DFT results

crystal; symmetry; system; functional; calculated E_gap [eV]
NaH2N; P21/m, #11; -; DFT-HSE06; 3.46
Pb2MgI6; C2/m, #12; +3% uniaxial deformation along [010], cell otherwise fixed; HSE12s; 3.15